Within ωB97M-V//ωB97X-D3(BJ), the gas-phase dissociation SiF4(PMe3)⁺ (in loosely held pieces) → SiF4 + PMe3⁺ (remark: not checked against measurements) is found to have a dissociation energy at 0 K of 0.13 eV.

Within ωB97M-V//ωB97X-D3(BJ), the gas-phase dissociation ZnEt(NEt2)⁺ → ZnEt + NEt2⁺ (rearranged) (remark: not checked against measurements) is found to have a dissociation energy at 0 K of 0.98 eV.

Within ωB97M-V//ωB97X-D3(BJ), gas-phase elimination of the NH₂⁻ anion from MgBr(NH₂)⁻ to leave MgBr (remark: not checked against measurements) is found to have a dissociation energy at 0 K of 3.48 eV.

Within ωB97M-V//ωB97X-D3(BJ), the gas-phase dissociation GaCl2(NHtBu)⁻ → GaCl2⁻ + NHtBu (remark: not checked against measurements) is found to have a dissociation energy at 0 K of 1.51 eV.

Within ωB97M-V//ωB97X-D3(BJ), the breakup of the free negative ion SiF₂(NiPr₂)⁻ into SiF(NiPr₂)⁻ and F fragments (remark: not checked against measurements) is found to have a dissociation energy at 0 K of 6.54 eV.

Within ωB97M-V//ωB97X-D3(BJ), the gas-phase dissociation ZrCl3(OiPr)⁺ → ZrCl2(OiPr)⁺ + Cl (remark: not checked against measurements) is found to have a dissociation energy at 0 K of 1.91 eV.

Within ωB97M-V//ωB97X-D3(BJ), the reaction WO(OH)₂⁺(g) → W(OH)₂(g) + O⁺(g) (remark: not checked against measurements; a ground state's spin is unsure) is found to have a dissociation energy at 0 K of 13.20 eV.

the gas-phase dissociation MoO2EtCl⁻ → Mo(O)EtCl + O⁻ was studied in ωB97M-V//ωB97X-D3(BJ) (remark: not checked against measurements; unsure, as CCSD(T) disagrees; a ground state's spin is unsure), where its dissociation energy at 0 K equals 6.97 eV.